compound	symmetry	case	functional	result
CoPd	Pm3̄m	-	PET-OMat-S (machine-learned potential)	energy of formation 0.2 eV per atom
InAlN₂	Pna2₁	-	PBE	energy relative to the Cm structure -61.58 meV/atom
K₃TaNb₂O₉	Cm	(100) in-plane biaxial strain of +2%	MACE-MPA-0 (machine-learned potential)	energy relative to the unstrained cell 6.684 meV/atom; mean in-plane stress, positive in tension 3.802 GPa
SnSi₂CGe₂	P3m1	-	PBE	energy of formation 0.4 eV per atom
Hf₃Pd	P6₃/mmc	at 5 GPa	PBE	density of states within about 0.2 eV of the Fermi level 1.053 states/eV per atom
tetragonal rutile tin dioxide	-	(110) in-plane biaxial strain of +0.75%	r2SCAN	lowest optical phonon at the zone centre (negative if imaginary) 127.0 cm⁻¹
manganese tetraboride	Immm	alternating spin-up and spin-down (110) planes	LDA	density of states within about 0.4 eV of the Fermi level 0.307 states/eV per atom; largest spin moment on one atom 0.000 μB
MgMnAs2	R3m	-	PBE	volume 24 Å³ per atom
K₂NaBiF₆	P4/mmm	at 1.5 GPa	PBEsol	lattice constant a 4.456 Å; lattice constant c 9.042 Å; density 3.924 g/cm³; mean distance to the nearest neighbour 2.315 Å; shortest distance from Na to its first shell of neighbours 2.228 Å; longest distance from Na to its first shell of neighbours 2.323 Å
CdMnO₂	C2/m	-	r2SCAN	net moment 0.0 μB per atom
Ga₇P₄As₃	R3	(0001) plane strained biaxially by +1%, remaining dimensions unchanged	HSE06@PBE	theoretical smallest direct gap 1.885 eV
BeSc2P2S	P-6m2	-	PBE0	theoretical smallest direct gap 2.691 eV